PBEsol run on amorphous SiO₂ surface carrying 2.1 × 10¹⁴ OSi(CH3)3/cm² and 2.1 × 10¹⁴ OH/cm², band of the rock of CH3 bonded to Si (the 3rd highest in wavenumber of 3 such; 4 modes per cell), 1.5 nm² per periodic cell (remark: not checked against measurements; one small patch, and a learned potential made the glass; rough, from few k-points) finished: infrared intensity per cell, sum of the two in-plane polarizations = 8.7 km/mol